molecular O2 interstitial defect in amorphous GaZnO (Ga/Zn = 1/2), mean over sites beside voids; HSE06 (relaxed in HSE06) (remark: a learned potential made the glass; not checked against measurements, and a related check on crystals missed); U_eff 0.06 eV
HfO2/SiO2 dielectric stack on the (001) surface of Si0.5Ge0.5 constrained in plane to the Si lattice constant, Si dangling bond (backed by one Ge, one O and one Si) with added Cl (charge 0; 0.2 Å into the Si0.5Ge0.5 from the Si0.5Ge0.5/SiO2 interface at the channel's upper face; nearest its centre are Cl at 1.0 Å, Si at 1.0 Å and O at 2.3 Å) in a stack; PBEsol on HSE06 geometries (remark: atoms' shifts narrowly missed their lab check; one small model of the interface; the alloy is an ordered stand-in); defect-induced Si 2p XPS binding energy shift in the initial-state approximation for the one atom of the higher-valued of 2 types located 3.9 Å from the center of the defect 0.12 eV; defect-induced initial-state ΔEB(Ge 2p) for one atom at a distance of 4.0 Å from the defect center 0.00 eV; defect-induced initial-state ΔEB(Si 2p) for one atom at a distance of 4.1 Å from the defect center 0.00 eV; defect-induced initial-state ΔEB(Si 2p) for one atom at a distance of 4.3 Å from the defect center -0.02 eV; defect-induced initial-state ΔEB(Si 2p) for one atom at a distance of 4.4 Å from the defect center 0.01 eV; defect-induced initial-state ΔEB(Ge 2p) for one atom at a distance of 4.4 Å from the defect center 0.01 eV
EtSH adsorbed on Ge(111), with one H on each top Ge atom, molecularly adsorbed at 0.80 per nm²; r2SCAN+rVV10; shortest nonbonded H···H distance between adsorbate and surface 2.28 angstrom
a regular Si-O bond near the interface of SiO2 on the polar faces of Al0.25Ga0.75N, 1.4 Å into the amorphous SiO2 from interface 2, the N face, (000-1), of Al0.25Ga0.75N against SiO2, total charge 0, reaction: Si-O + H2 → Si-H + H-O; HISS + transition-state theory with a kT/h prefactor (remark: one path at one site in one model; the bonds that change differ from those named; the reactants have a lower arrangement; not checked against measurements); log₁₀ of the forward reaction rate (s⁻¹) including zero-point energy at 125 °C -25.9; log₁₀ of the forward reaction rate (s⁻¹) including zero-point energy at 400 °C -9.8